First-principles data

TaVRu2 (space group P4/mmm, No. 123) by DFT (PBE) → formation energy -0.28 eV/atom
CsNaTl2Be2F8 (space group P3m1) by HSE06 hybrid DFT → formation energy -2.83 eV/atom